First-principles data

Crystal & Case & Theory & Remark & Result \\
\hline
pristine (0001) facet of α-phase Al2O3 & O atom (in Cl2OW; bonded to W) of reacted WOCl4 (split into Cl2OW (on Al and O) and 2 × Cl (on Al)), adsorbed at an areal density of 0.73/nm² & r2SCAN ΔSCF on r2SCAN+rVV10 geometries & not checked against measurements; other products may be lower; less sure, as electrons probably drifted into a level that the hole pulls down & core-level O 1s binding-energy shift (relative to O bonded to W in gaseous WOCl4) -2.14 eV; final-state (screening) part of the O 1s shift (relative to O bonded to W in gaseous WOCl4) -0.90 eV \\
a bilayer of α-In2Se3-type In2Te3 (fourfold side down) in AbBcA AbBcA stacking & sites lettered from the bottom, anions in capitals & HSE06-D3(BJ) on r2SCAN+rVV10 geometries & not checked against measurements; a layer's own planes slip at some shifts, so it may keep its form only by symmetry & electrostatic potential step (vacuum above minus below) -2001.4 mV \\